{"formula": "YAlSi", "case": "(110)-oriented slab, roughly 7 angstroms thick, using the ordered phase's crystallographic axes, outermost aluminum atoms replaced by indium", "xc": "PBEsol", "vacuum work function [eV]": 4.01}
{"formula": "MgVI4", "sg": "P2/m, monoclinic", "case": "2D sheet, 1 monolayer", "xc": "HSE06+D3", "mean nearest-neighbour (NN) spacing [Å]": 2.871, "vertical height h between the lowest and highest atoms [Å]": 3.297, "a-axis lattice constant [Å]": 4.128, "cell parameter along the b axis [Å]": 7.129}
{"formula": "MgNiSn2", "sg": "Cmmm, orthorhombic", "case": "Co at the Ni position (Co_Ni), 1 out of 9", "xc": "r2SCAN", "a-axis lattice constant [Å]": 4.572, "cell parameter along the b axis [Å]": 11.94, "unit-cell edge length c [Å]": 3.094, "average distance from the dopant site to its 10 nearest neighbors [Å]": 2.729, "relative change in volume per atom [%]": -0.279}
{"formula": "Ge3Si2C", "sg": "I-4m2", "case": "neutral Ge vacancy (next to 4 Si), 54-atom cell, from the pure elements", "xc": "PBEsol", "E_form [eV]": 1.39}
{"formula": "Y5PdAl4", "sg": "P4/mmm", "case": "(110) surface, 7.5 Å film", "xc": "PBEsol", "vacuum work function [eV]": 3.68}
{"formula": "Hf2Ti2GeSi7", "sg": "C2", "xc": "PBEsol", "average DOS within approximately ±0.4 eV of the Fermi level [states/eV per atom]": 0.333}
{"formula": "Pb7Se3Te4", "sg": "P1, triclinic", "case": "neutral Te vacancy defect (Vac_Te) (site 1 of 4), 42-atom supercell", "xc": "LDA", "calculated largest spacing between adjacent energy levels near the Fermi level [eV]": 0.339, "calculated gap between the highest occupied and lowest unoccupied levels [eV]": 0.282}
{"formula": "BaScAs", "sg": "P4/nmm", "case": "(101) surface, 4.0 Å film", "xc": "PBEsol", "average DOS within approximately ±0.2 eV of the Fermi level [states/eV per atom]": 1.632}
{"formula": "Zr4InSiC2", "sg": "P-6m2", "case": "neutral Zr vacancy (site 2 of 2), 32-atom cell, from the pure elements", "xc": "MACE-MPA-0 (machine-learned potential)", "E_form [eV]": 4.22}
{"formula": "A15 Nb3Pt", "sg": "Pm-3n, cubic", "case": "Zn at the Pt position (Zn_Pt), 1 out of 8", "xc": "vdW-DF2", "remark": "doubtful: it includes the strain energy of another functional's geometry", "ΔE_sub [eV]": 1.18}
{"formula": "Cu5Al4", "sg": "I4/mmm, tetragonal", "case": "Ni at the Cu position (Ni_Cu) (next to 4 Al and 8 Cu), 1 out of 15", "xc": "HSE06", "average DOS within approximately ±0.4 eV of the Fermi level [states/eV per atom]": 0.208}
{"formula": "Mn2CoSb(110)", "sg": "F-43m, cubic", "case": "4.2 Å thick film", "xc": "SCAN+rVV10", "vacuum work function [eV]": 4.23}